Calculated properties

Q: What does vdW-DF give for NbV3Pd8 (space group C2/m) (remark: doubtful: it includes the strain energy of another functional's geometry)?
A: The formation energy from the elements is -0.2 eV per atom.

Q: What does PBEsol give for cubic AuCdCuZn (space group F-43m, #216)?
A: The formation energy from the elements is -0.1 eV per atom.